## CsCrI3 [C2/c]
DFT-PBE results
mass density: 4.44 g/cm^3
formation energy with respect to competing phases: 58 meV/atom
cohesive energy of the solid: 2.57 eV/atom

## RbBiF6 [P4_3]
DFT-r2SCAN results
mass density: 4.59 g/cm^3
formation energy with respect to competing phases: 13 meV/atom
cohesive energy of the solid: 3.42 eV/atom